Simulation summary

| Formula | Space group | Case | Theory | Result | measured |
|---|---|---|---|---|---|
| CsLu(SO4)2 | No. 164 | - | DFT-r2SCAN | volume per atom 18.1 Å³ per atom | - |
| CaGaSi | No. 194 | - | DFT-r2SCAN | volume per atom 21.5 Å³ per atom | - |
| Mn8Ir2Pt7Ga2 | No. 107 | - | DFT-r2SCAN | largest site-resolved magnetic moment 4.07 Bohr magnetons; saturation magnetisation μ_0M_s 0.00 T; magnitude of the spin polarisation P at the Fermi energy 0.0 %; lowest energy among non-FM spin configurations, referenced to FM -129 meV per magnetic atom | - |
| MnO | No. 136 | - | r2SCAN+U | largest site-resolved magnetic moment 3.99 Bohr magnetons; saturation magnetisation μ_0M_s 0.00 T; lowest energy among non-FM spin configurations, referenced to FM -124 meV per magnetic atom | MnO (Fm-3m): ordered moment 5 μB (for Mn, neutron diffraction) |
| Sr3V2Re2O12 | No. 99 | - | r2SCAN+U | largest site-resolved magnetic moment 1.14 Bohr magnetons; saturation magnetisation μ_0M_s 0.00 T; magnitude of the spin polarisation P at the Fermi energy 0.0 % | - |
| Fe3ZnN | No. 166 | - | DFT-r2SCAN | E_f -0.06 eV per atom | - |
| PtTeCl | No. 14 | - | DFT-HSE06 | theoretical smallest direct band-gap energy Eg,dir 0.92 eV | - |
| Cs2MnF5 | Cmc21 | - | PBE+U | volume per atom 23.6 Å³ per atom | - |
| Cu3B4S8 | P-4 | - | DFT-PBE | crystal density 3.66 g cm⁻³; energy relative to competing phases 23 meV per atom; cohesion energy 4.34 eV per atom; Fermi-level density of states 0.46 per eV per atom | - |
| Bi2Hf5S13 | P2/m | - | r2SCAN+rVV10 | volume per atom 23.9 Å³ per atom | - |
| Cr3F8 | No. 71 | - | DFT-r2SCAN | theoretical band gap 0.73 eV | - |
| Li4Mg12ZrAl12 | No. 217 | - | DFT-r2SCAN | volume per atom 19.0 Å³ per atom | - |
| ThFeNi2Pt2 | No. 51 | - | DFT-r2SCAN | largest site-resolved magnetic moment 2.99 Bohr magnetons; saturation magnetisation μ_0M_s 0.45 T; magnitude of the spin polarisation P at the Fermi energy 51 %; lowest energy among non-FM spin configurations, referenced to FM 63 meV per magnetic atom | - |
| Mn3CrWN5 | No. 4 | - | r2SCAN+rVV10 | magnetic moment per atom 0.20 μB per atom | - |
| RbCoGe2O6 | R3 | - | r2SCAN+rVV10 | E_f -1.82 eV per atom | - |
| ordered K0.75Na0.25At | No. 221 | - | DFT-r2SCAN | E_f -1.43 eV per atom | - |
| hexagonal Pd2As | - | NSP calculation | r2SCAN+rVV10 | E_f -0.37 eV per atom | - |
| K3SbS4 | I-43m | - | DFT-HSE06 | theoretical smallest direct band-gap energy Eg,dir 3.61 eV; crystal density 2.55 g cm⁻³; energy relative to competing phases 8 meV per atom | - |
| ordered MnGe0.5Si0.5Te3 | No. 146 | transition: Curie | PBE force theorem, mean field | mean-field TC from force-theorem exchange parameters 120 K | - |
| NaCaVF5 | No. 12 | - | r2SCAN+U | crystal density 3.09 g cm⁻³ | - |
| ordered Sn0.5Ge0.5Te | No. 160 | - | r2SCAN+rVV10 | crystal density 6.28 g cm⁻³; energy relative to competing phases 28 meV per atom; cohesion energy 3.28 eV per atom | - |
| Ca2SiB2O7 | No. 113 | ion: Mn2+ | r2SCAN+U, scaled to measurement | photoluminescence (PL) emission energy of divalent manganese from r2SCAN with a Hubbard U correction 2.07 eV | - |
| Cs2LiAs7 | No. 4 | - | DFT-HSE06 | theoretical band gap 2.14 eV | - |
| Cu2AlBS4 | No. 121 | - | r2SCAN, on the structure from HSE06, of the electrons alone | r2SCAN refractive index 2.586; r²SCAN-calculated refractive index anisotropy Δn 0.124 | - |